Formula & Space group & System & Functional & Result \\
\hline
HfZrO4 & Pc & F on O's site next to Si on Hf's site, an ordered alloy & PBE0 & binding energy (positive if they attract) (F_O(+1) + Si_Hf(0) → F_O–Si_Hf(+1)) 0.81 eV \\
corundum-type Ta$_2$Mg$_4$O$_9$ & - & Ta antisite on the Mg site (Ta$_{Mg}$), site 4d at 1/3 2/3 0.31 & DFT-HSE06 & emission width at 300 K (hole capture at charge +2) 0.75 eV \\